DFT results

* gaseous TiOI, name: iodooxotitanium: CCSD(T)//ωB97X-D3(BJ) (remark: not checked against measurements) adiabatic ionization energy 7.73 eV, adiabatic electron affinity 1.63 eV
* gaseous SiH2Br, name: bromosilyl radical: B2GP-PLYP-D3(BJ)//ωB97X-D3(BJ) adiabatic ionization energy 7.73 eV
* gaseous CFCl3, name: trichlorofluoromethane: CCSD(T)//ωB97X-D3(BJ) (remark: not checked against measurements) adiabatic ionization energy (the cation is in loosely held pieces) 11.21 eV, adiabatic electron affinity (the anion is much stretched) 0.80 eV, anion vertical detachment energy (the anion is much stretched) 2.75 eV
* gaseous GaMe2(NH2), name: amidodimethylgallium: CCSD(T)//ωB97X-D3(BJ) (remark: not checked against measurements) adiabatic ionization energy 8.69 eV